First-principles data

PET-OMat-S (machine-learned potential) gives Nb$_{9}$Ir (space group C2/m, No. 12) a volume of 17.8 Å³/atom.

DFT (PBEsol) gives Ni$_{2}$AgAuSe$_{8}$ (space group C2/m, No. 12) a volume of 19.5 Å³/atom.